Formula; Symmetry; Functional; Result
cubic VW3; Fm-3m; r2SCAN; rms electron velocity at the Fermi level 8.41 10⁵ m/s
orthorhombic Mg2Cu6Si3; Ibam; r2SCAN; "rms electron velocity at the Fermi level 5.44 10⁵ m/s; plasma frequency for light polarized along a 3.68 eV; ωp (E ∥ b) 3.95 eV; plasma frequency ωp along c 3.93 eV"